Task: estimate the PBEsol+SOC result for Pd3Au (Pm-3m) (on the lattice of Cu3Au).
Answer: mean Fermi velocity 3.490 10⁵ m/s

Q: What does AM05 give for zirconium(III) nitride (#194) ([0001] axis strained by +1%, remaining dimensions unchanged) (remark: doubtful)?
A: The mean Fermi velocity is 4.723 10⁵ m/s.

Task: estimate the PBE+D3(BJ) result for hcp zinc metal ([0001] axis strained by +2%, remaining dimensions unchanged) (remark: doubtful).
Answer: mean Fermi velocity 14.56 10⁵ m/s and energy relative to the unstrained cell 2.902 meV/atom

Task: estimate the GGA-PBEsol result for SrPb3 (Pm-3m) (+1% biaxial strain in the (111) plane) (remark: doubtful).
Answer: mean Fermi velocity 5.365 10⁵ m/s

Q: What does r²SCAN give for B2 TiFe?
A: The mean Fermi velocity is 5.313 10⁵ m/s.

Task: estimate the GGA-PBE result for AgCuAl (#156).
Answer: mean Fermi velocity 9.301 10⁵ m/s

Task: estimate the r²SCAN result for FeCo (#221) (cell parameters taken from FePd) (remark: doubtful).
Answer: mean Fermi velocity 7.586 10⁵ m/s and spin polarisation near the Fermi level 27.59 %

Task: estimate the PW91 result for Mo<sub>3</sub>Pt (#221) (remark: doubtful).
Answer: mean Fermi velocity 5.774 10⁵ m/s

Task: estimate the DFT-LDA result for AlCu (#123) (remark: doubtful).
Answer: mean Fermi velocity 8.918 10⁵ m/s

Q: What does GGA-PBE give for InBi (P4/nmm) (+2.4% uniaxial strain along [001], other dimensions held) (remark: doubtful)?
A: The mean Fermi velocity is 6.435 10⁵ m/s.

Q: What does WC give for VTiSi<sub>2</sub> (#65) (cell parameters taken from HfTiSi<sub>2</sub>) (remark: doubtful)?
A: The mean Fermi velocity is 2.647 10⁵ m/s.

Q: What does DFT-LDA give for YPb3 (Pm-3m)?
A: The mean Fermi velocity is 6.519 10⁵ m/s, the shear modulus (Hill average) is 14.28 GPa, the Young's modulus (Hill average) is 39.80 GPa, the elastic constant C11 is 70.01 GPa, the elastic constant C12 is 58.16 GPa and the elastic constant C44 is 25.37 GPa.

Q: What does DFT-LDA give for elemental tin (#221)?
A: The mean Fermi velocity is 13.57 10⁵ m/s.

Task: estimate the GGA-PBEsol result for Ca<sub>3</sub>Pb (#221) ([001] axis strained by +1.6%, remaining dimensions unchanged).
Answer: mean Fermi velocity 2.444 10⁵ m/s, energy relative to the unstrained cell 1.293 meV/atom and uniaxial stress, positive in tension 0.828 GPa

Q: What does PW91 give for NiAl2 (P-3m1) (-1.6% uniaxial strain along [0001]) (remark: doubtful)?
A: The mean Fermi velocity is 5.888 10⁵ m/s.

Q: What does r²SCAN give for CsCl-type MgPd ([001] axis strained by +3%, remaining dimensions unchanged) (remark: doubtful)?
A: The mean Fermi velocity is 6.510 10⁵ m/s and the energy relative to the unstrained cell is 3.002 meV/atom.

Task: estimate the GGA-PBEsol result for HfZrN2 (P-6m2) (-2% biaxial strain in the (0001) plane) (remark: doubtful).
Answer: mean Fermi velocity 4.950 10⁵ m/s

Q: What does DFT-LDA give for L12 CuPt<sub>3</sub> (#221) (remark: doubtful)?
A: The mean Fermi velocity is 4.163 10⁵ m/s.

Q: What does revPBE give for PdAu (#166)?
A: The mean Fermi velocity is 5.163 10⁵ m/s.

Task: estimate the LAK result for TaVCSn (#25) (remark: doubtful).
Answer: mean Fermi velocity 3.276 10⁵ m/s

Q: What does BLYP give for hexagonal close-packed elemental magnesium?
A: The mean Fermi velocity is 10.24 10⁵ m/s, the shear modulus (Hill average) is 17.52 GPa, the Young's modulus (Hill average) is 44.47 GPa, the elastic constant C11 is 53.57 GPa, the elastic constant C12 is 19.34 GPa and the elastic constant C13 is 21.21 GPa.
As measured, it has a shear modulus of 17 GPa (approximate engineering value), a Young's modulus of 44.8 GPa (298 K), a C11 of 59.7 GPa (hexagonal, single crystal, 293 K, ultrasonic), a C12 of 26.24 GPa (single crystal, 298 K, adiabatic, ultrasonic pulse) and a C13 of 21.8 GPa (hcp).

Task: estimate the SCAN result for PtNiO<sub>2</sub> (#166) (remark: not the ground state; doubtful).
Answer: mean Fermi velocity 4.771 10⁵ m/s

Q: What does GGA-PBEsol give for CrFeCoAg (F-43m) (on the lattice of CrFeCoZn)?
A: The mean Fermi velocity is 1.264 10⁵ m/s and the largest spin moment on one atom is 2.547 μB.

Q: What does DFT-LDA give for NiIn<sub>3</sub> (#71) (remark: doubtful)?
A: The mean Fermi velocity is 8.622 10⁵ m/s.